compound	space group	case	theory	remark	result
AlHCl2(ads) → AlHCl(ads) + Cl(ads) on Al/Cu-terminated θ-CuAl2(101)	-	-	RPBE//rev-vdW-DF2	-	transition-state energy relative to the adsorbed reactant 0.16 eV; ETS relative to the gas-phase reactant -0.60 eV
heavily Cd-doped InAlP2 (P-4m2) with 6.25% substitution on the In sublattice (6.8×10²⁰ cm⁻³)	-	atomically ordered alloy, neutral dopants on a regular lattice, r2SCAN cell of the dopant-free crystal, SOC off	HSE06 on r2SCAN geometries	not checked against measurements	free-hole density normalized to the dopant density (p/N_dop) 1; theoretical Eg (undoped host) 2.267 eV
Zn_6/θ-TaN(0001) with 1 ML NH occupying the next N sites	-	most favorable lying-down configuration	DFT-PBEsol	an idealized termination	minimum Zn–Zn distance within the cluster 2.60 Å; minimum distance to surface H atoms 2.42 Å; qB(cluster) 0.06 e; net spin magnetisation of the cluster by Hirshfeld partitioning 0.0 Bohr magnetons; E_adh, frozen free-cluster reference (positive = bound) 0.84 eV
hexagonal La2O3	P-3m1	N on O's site next to Zr on La's site, charge +3, spin 1/2, on the O site with 4 La at a mean 2.39 Å, about C1 symmetry, nucleus: Zr with 5 O at 2.08 to 2.17 Å and 1 N at 2.25 Å, part of the defect, 2.25 Å from the atom with the most spin	DFT-HSE06	the isotropic part is numerically unsure by about 3 MHz; the isotropic part lacks core polarization	smallest-magnitude principal value of the ⁹¹Zr hyperfine tensor 0.77 MHz; intermediate-magnitude principal value of the ⁹¹Zr hyperfine tensor 5.38 MHz; zirconium-91 principal hyperfine coupling (largest in magnitude) 6.46 MHz
a-In-Ga-O (cation ratio In:Ga = 2:1)	-	O atom (bonded to 2 In and 1 Ga; 3.07 Å from the defect) at interstitial H (charge -1; as a hydroxyl; nearest metals In at 2.5 Å, Ga at 2.7 Å, In at 2.8 Å, In at 2.8 Å and Ga at 2.9 Å)	DFT-r2SCAN	not checked against measurements; a learned potential made the glass; it may ionize in a larger cell; metals trap two of the electrons, and in HSE06 such forms are almost never as stable as charge +1; includes a lasting rearrangement of the glass; without the cell's charged background, about 0.2 eV higher per unit of positive charge; with the core hole its sign may differ	initial-state oxygen 1s core-electron binding energy minus its mean value in the film without defects -0.87 eV; change in the atom's initial-state O 1s binding energy on introducing the defect -0.76 eV
bare TiN(100)	-	C atom (in C2H6Ga; bonded to 3 H and Ga; one of 2 alike) of the adsorbed product of the step GaMe3 → GaMe2* + Me*, coverage 0.86 per nm²	r2SCAN ΔSCF on r2SCAN+rVV10 geometries	not checked against measurements; the program warned about the relaxation's electronic state; the product may have lower forms	C 1s CLS (ref.: C bonded to 3 H and Ga in GaMe3 gas, WF of adsorbate-free surface added) -2.79 eV; initial-state part of the C 1s shift (relative to C bonded to 3 H and Ga in gaseous GaMe3, after adding the adsorbate-free surface's work function) -0.43 eV; final-state (screening) part of the C 1s shift (relative to C bonded to 3 H and Ga in gaseous GaMe3, after adding the adsorbate-free surface's work function) -2.36 eV
the first intermediate in the aqueous cleavage of the Si-H bond of Si(SiH3)2F-H (a cluster model of silicon) by water (helped by H3PO4)	-	3 further explicit waters, etchant at 1 mol/L, associative path; at this point: adduct	B3LYP-D4/C-PCM	-	length of the Si–H bond to the leaving group 1.532 Å; interatomic distance between Si and O in the new bond 1.816 Å; angle subtended at the central atom by the added group and the leaving group 86 degrees
gas-phase ligand exchange Ir(cod)Cp + AlH3 → IrH(cod) + AlH2Cp	-	cod: 1,5-cyclooctadiene	PBE0-D3(BJ)//ωB97X-D3(BJ)	not checked against measurements; one step's saddle wasn't found in DFT	enthalpy of the singlet transition state for step 1 of 2 relative to the separated reactants at 298 K 15.8 kJ mol⁻¹
clean Mo(110)	-	intact adsorbed dicobalt hexacarbonyl tert-butylacetylene, adsorbed at a surface density of 0.65 × 10¹⁴ per cm²	r2SCAN on r2SCAN+rVV10 geometries	partly dissociated, with a bond stretched by over 18%	WF after adsorption 4.74 eV
amorphous Ga-Zn oxide (Ga:Zn = 1:5)	-	Zn atom (bonded to 4 O; 3.94 Å from the defect) at an O vacancy holding one H (charge +1; as H on metal; the missing O was bonded to 1 Ga and 2 Zn; nearest metals Ga at 1.7 Å, Zn at 1.9 Å, Zn at 2.1 Å, Ga at 3.2 Å and Zn at 3.2 Å)	LAK on r2SCAN geometries	such values missed their lab check; a learned potential made the glass	nuclear quadrupole coupling constant C_Q of ⁶⁷Zn 27.3 MHz
amorphous In-Zn oxide (In:Zn = 2:1)	-	In atom (bonded to 5 O and 1 H; to 5 O without the defect; 2.06 Å from the defect) at interstitial H (charge -1; as H on metal; nearest metals In at 2.0 Å, In at 2.1 Å, In at 2.8 Å, In at 3.0 Å and Zn at 3.0 Å)	LAK on r2SCAN geometries	such values missed their lab check, which had only other elements; a learned potential made the glass; usually not the lowest form at this charge; includes a lasting rearrangement of the glass	¹¹⁵In NMR quadrupolar coupling parameter C_Q 144 MHz
cubic gallium arsenide	-	Ta_{i} defect, net spin moment: 3 μB for charge +2, 2 μB for charge +1	DFT-r2SCAN	this method missed its lab check	E(1+/2+) - E_VBM 0.65 eV; E_CBM - E(1+/2+) 0.31 eV
zinc-blende GaP	F-43m	Ag on Ga's site, net spin 1 μB at charge -1 and 0 μB at charge -2	DD-r2SCAN	-	E(2-/1-) - E_VBM 0.90 eV; E_CBM - E(2-/1-) 1.46 eV
Sc-substituted rutile TiO2 with interstitial lithium (16-f.u. supercell, 1 Sc_Ti, 1 Li_i)	-	lowest-energy configuration found, relaxed to zero stress, space group P1, parent rutile axes with a ≤ b	DFT-PBEsol	the same calculation in r2SCAN+rVV10 missed its lab check; the rutile cell can't hold a distortion that may lower it; the cell is polar, so this may be a frozen ferroelectric's response; undoped rutile TiO2 comes out much too soft	soft-mode frequency (E ∥ a) 57 cm⁻¹; soft-mode frequency (E ∥ b) 57 cm⁻¹; polar soft-mode frequency ωSM along c 60 cm⁻¹; fraction of the a-axis ionic permittivity due to the soft mode 0.27; relative weight of the soft mode in the phonon part of the permittivity (E ∥ b) 0.16; fractional soft-mode contribution to ε_ion along c 0.20
a-In-Ga-O (cation ratio In:Ga = 3:1)	-	O atom (bonded to 4 In at 2.18 to 2.26 Å), melt-quench model no. 5, without defects	HSE06 on r2SCAN geometries	such values missed their lab check; a learned potential made the glass	¹⁷O quadrupolar coupling constant C_Q -2.86 MHz
CH3N(CH3)CHC(CH3)O adsorbed on η2-CuAl(001) terminated by Al and Cu (axes b < c < a)	-	-	rev-vdW-DF2	this method missed its lab check	formation energy ΔEf with respect to gaseous CH4, H2O, NH3 and H2 3.07 eV